Computed values

Crystal  Symmetry  Case  Method  Calculated energy gap [eV]
In5P3AsSb  Cm  +0.75% biaxial strain in the (001) plane  DFT-HSE06  0.58
SnAlAgS<sub>4</sub>  I-4, No. 82  -  r²SCAN+D3(BJ)-ATM+SOC  2.08
ScInS2  R3m  -2.4% biaxial strain in the (0001) plane  DFT-HSE06  0.74
RuCs<sub>2</sub>ClBr<sub>5</sub>  I4mm, No. 107  -  DFT-PBEsol  0.00